{"compound": "TlCrP2O7", "space_group": "P2_1/c, monoclinic", "method": "r2SCAN+U", "vibrational free energy (50 K) [meV/atom]": 89, "vibrational free energy (100 K) [meV/atom]": 87, "vibrational free energy (200 K) [meV/atom]": 77, "vibrational free energy (298 K) [meV/atom]": 61, "vibrational free energy (600 K) [meV/atom]": -20, "vibrational free energy (1000 K) [meV/atom]": -179}